DFT results

HSE06 predicts that a substitutional As impurity at the N site adjacent to a substitutional P impurity at the N site (As_N–P_N) in GaN (gallium nitride) (charge +1, spin 1/2, about C1 symmetry, nucleus: Ga with 3 N at 1.92 to 1.93 Å and 1 P at 2.28 Å, 5.04 Å from the atom with the most spin) (remark: the isotropic part lacks core polarization) has an isotropic ⁶⁹Ga hyperfine coupling a of 83.2 MHz and an axial ⁶⁹Ga hyperfine coupling b (A∥ = a + 2b) of 22.3 MHz.